Simulation summary

At the GGA-PBE level, a two-dimensional structure of ordered Hf0.5Zr0.5SSe (both in-plane lattice constants changed by -1.5%) shows a mean distance to the closest neighbouring atom of 2.593 Å, a height difference Δz between the highest and lowest atoms of 3.287 Å, a smallest first-neighbour distance of zirconium of 2.567 Å and a longest Zr–neighbour distance in the first coordination sphere of 2.694 Å. At the GGA-PBEsol level, GeIn2O7Si (space group Cm, #8) (under biaxial strain of +2% in the (001) plane, other dimensions fixed) shows a mean distance to the closest neighbouring atom of 1.775 Å, a smallest first-neighbour distance of silicon of 1.621 Å and a longest Si–neighbour distance in the first coordination sphere of 1.664 Å. According to GGA-PBEsol, Ge2Ni2PdPtSi2 (space group Pm, #6) (at the lattice parameters of PtCoNi2Ge2Si2) has a mean distance to the closest neighbouring atom of 2.312 Å and a ⟨dNN⟩ (Pd site, 10-fold coordination) of 2.609 Å. At the GGA-PBEsol level, ordered Sr0.5Ca0.5TaO3 (space group I-42m, #121) (at the lattice parameters of SrCaRu2O6) shows a mean distance to the closest neighbouring atom of 2.067 Å and a ⟨dNN⟩ (Ta site, 6-fold coordination) of 1.972 Å. At the GGA-PBE level, MgO7Zn6 (space group Cm, #8) (under biaxial strain of +1.5% in the (001) plane, other dimensions fixed) shows a mean distance to the closest neighbouring atom of 2.016 Å, a smallest first-neighbour distance of oxygen of 2.003 Å and a longest O–neighbour distance in the first coordination sphere of 2.031 Å. According to GGA-PBEsol, a sheet of BiAsS3 has a mean distance to the closest neighbouring atom of 2.439 Å, a height difference Δz between the highest and lowest atoms of 4.910 Å, a unit cell dimension a of 3.751 Å, a b-axis length of 10.64 Å and a ⟨dNN⟩ (As site, 3-fold coordination) of 2.393 Å. At the GGA-PBEsol level, NaLaTi2O6 (sodium lanthanum titanate) (space group I-42m, #121) (applied [110]–[001] shear of +1.5%) (remark: doubtful: the cells may differ in a second way, such as a distortion that only some of them made, so their differences needn't come from the stated change) shows a mean distance to the closest neighbouring atom of 2.017 Å, a smallest first-neighbour distance of oxygen of 1.901 Å and a longest O–neighbour distance in the first coordination sphere of 1.986 Å. According to GGA-PBE, ordered AlP0.5As0.5 (space group Cm, #8) (under biaxial strain of +1.6% in the (001) plane, other dimensions fixed) has a mean distance to the closest neighbouring atom of 2.432 Å, a smallest first-neighbour distance of phosphorus of 2.410 Å and a longest P–neighbour distance in the first coordination sphere of 2.433 Å. According to GGA-PBEsol, hexagonal-diamond Ge (space group P63/mmc) (-2.4% biaxial strain in the (10-10) plane, other dimensions held) has a mean distance to the closest neighbouring atom of 2.418 Å, a smallest first-neighbour distance of germanium of 2.418 Å and a longest Ge–neighbour distance in the first coordination sphere of 2.430 Å. According to GGA-PBE, CP2Pb2Sc2 (space group P-6m2, #187) (at the lattice parameters of Sc2Cd2CP2) has a mean distance to the closest neighbouring atom of 2.335 Å and a Pb-site bond distance averaged over the first neighbor shell of 2.285 Å. According to GGA-PBEsol, a two-dimensional structure of AsNbTe4 has a mean distance to the closest neighbouring atom of 2.718 Å, a height difference Δz between the highest and lowest atoms of 3.678 Å, a unit cell dimension a of 3.569 Å, a b-axis length of 6.859 Å and a Te-site bond distance averaged over the first neighbor shell of 2.777 Å. At the r²SCAN level, Hg3SeTe2 (space group P3m1, #156) (at the lattice parameters of Cd3SeTe2) shows a mean distance to the closest neighbouring atom of 2.752 Å and a ⟨dNN⟩ (Hg site, 4-fold coordination) of 2.782 Å. At the GGA-PBE level, Ga2NP (space group P3m1) (+3% biaxial strain in the (0001) plane, other dimensions held) shows a mean distance to the closest neighbouring atom of 2.120 Å, a smallest first-neighbour distance of nitrogen of 1.990 Å and a longest N–neighbour distance in the first coordination sphere of 2.186 Å. At the GGA-PBEsol level, ordered W0.5Mo0.5O3 (space group P4cc, #103) (under biaxial strain of -1.5% in the (100) plane, other dimensions fixed) shows a mean distance to the closest neighbouring atom of 1.812 Å and a longest W–neighbour distance in the first coordination sphere of 1.898 Å. According to GGA-PBE, AsBaCo2O8P (space group R3, #146) (under biaxial strain of -3% in the (0001) plane, other dimensions fixed) has a mean distance to the closest neighbouring atom of 1.785 Å, a smallest first-neighbour distance of cobalt of 2.037 Å and a longest Co–neighbour distance in the first coordination sphere of 2.085 Å. At the PBE+D3(BJ) level, trigonal elemental selenium (space group P3_221, #154) (-4.5% strain along the [1-100] axis, no transverse cell relaxation) shows a mean distance to the closest neighbouring atom of 2.449 Å, a smallest first-neighbour distance of selenium of 2.449 Å and a longest Se–neighbour distance in the first coordination sphere of 2.460 Å. According to GGA-PBEsol, ordered Mg0.75Zn0.25O (space group Pm-3m, #221) (applied [001]–[110] shear of +0.75%) has a mean distance to the closest neighbouring atom of 2.114 Å, a smallest first-neighbour distance of magnesium of 2.114 Å and a longest Mg–neighbour distance in the first coordination sphere of 2.114 Å. At the GGA-PBE level, AsAuO6Sn2 (space group Pmm2, #25) shows a mean distance to the closest neighbouring atom of 1.980 Å and a ⟨dNN⟩ (As site, 4-fold coordination) of 2.007 Å. At the PBE+D3(BJ) level, IrSe2 (iridium(IV) selenide) (space group P-3m1, #164) (under biaxial strain of +2.4% in the (0001) plane, other dimensions fixed) shows a mean distance to the closest neighbouring atom of 2.511 Å, a smallest first-neighbour distance of iridium of 2.511 Å and a longest Ir–neighbour distance in the first coordination sphere of 2.511 Å. At the PBE+D3(BJ) level, HfSSe (space group P2/m) (+2.25% biaxial strain in the (100) plane, other dimensions held) shows a mean distance to the closest neighbouring atom of 2.602 Å, a smallest first-neighbour distance of sulfur of 2.561 Å and a longest S–neighbour distance in the first coordination sphere of 2.568 Å. According to GGA-PBEsol, ordered In0.75Al0.25N (space group P-43m, #215) (at the lattice parameters of Ga3AlN4) has a mean distance to the closest neighbouring atom of 1.851 Å and a ⟨dNN⟩ (In site, 4-fold coordination) of 1.997 Å. According to GGA-PBE, Sr2GaTaO6 (space group C2/m) (on the lattice of Sr2InTaO6) has a mean distance to the closest neighbouring atom of 2.172 Å and a ⟨dNN⟩ (Ga site, 6-fold coordination) of 2.091 Å. According to GGA-PBE, a sheet of Bi2Sb4Se6Te3 (+1.2% biaxial strain in its plane) has a mean distance to the closest neighbouring atom of 2.903 Å, a height difference Δz between the highest and lowest atoms of 7.186 Å, a smallest first-neighbour distance of tellurium of 3.192 Å and a longest Te–neighbour distance in the first coordination sphere of 3.254 Å. According to r²SCAN, HfSi4W (space group Amm2, #38) (at the lattice parameters of TiWSi4) has a mean distance to the closest neighbouring atom of 2.538 Å and a ⟨dNN⟩ (Hf site, 10-fold coordination) of 2.692 Å. According to r²SCAN, a sheet of PbS has a mean distance to the closest neighbouring atom of 2.660 Å, a height difference Δz between the highest and lowest atoms of 2.859 Å, a unit cell dimension a of 4.217 Å and a ⟨dNN⟩ (Pb site, 3-fold coordination) of 2.879 Å. According to r2SCAN+rVV10, germanane (germanium monohydride) (space group P-3m1, #164) (at the lattice parameters of SiH) has a mean distance to the closest neighbouring atom of 1.530 Å and a Ge-site bond distance averaged over the first neighbor shell of 1.530 Å. According to GGA-PBE, ordered Cd0.5Zn0.5O (space group P-4m2, #115) (at the lattice parameters of MgZnO2) has a mean distance to the closest neighbouring atom of 1.952 Å and a ⟨dNN⟩ (Cd site, 4-fold coordination) of 2.105 Å. According to GGA-PBEsol, BaO6PbTi2 (space group Pmm2, #25) (at the lattice parameters of BaPbZr2O6) has a mean distance to the closest neighbouring atom of 2.066 Å and a ⟨dNN⟩ (Ti site, 6-fold coordination) of 2.101 Å. At the rVV10 level, CdSe6Sn5 (space group Cmm2, #35) (+1% strain along the [010] axis, no transverse cell relaxation) shows a mean distance to the closest neighbouring atom of 2.900 Å, a smallest first-neighbour distance of cadmium of 2.739 Å and a longest Cd–neighbour distance in the first coordination sphere of 2.739 Å. According to GGA-PBE, α-NaAlO2 (space group R-3m) (on the lattice of CuAlO2) has a mean distance to the closest neighbouring atom of 1.909 Å and a ⟨dNN⟩ (Na site, 2-fold coordination) of 1.939 Å. According to GGA-PBEsol, ordered Hf0.5Zr0.5O2 (space group P-4m2, #115) (-3% strain along the [001] axis, no transverse cell relaxation) has a mean distance to the closest neighbouring atom of 2.077 Å, a smallest first-neighbour distance of oxygen of 2.071 Å and a longest O–neighbour distance in the first coordination sphere of 2.082 Å. At the GGA-PBEsol level, ZrTiN2 (space group P4/mmm) (-1.5% uniaxial strain along [001], other dimensions held) shows a mean distance to the closest neighbouring atom of 2.165 Å, a smallest first-neighbour distance of titanium of 2.165 Å and a longest Ti–neighbour distance in the first coordination sphere of 2.203 Å.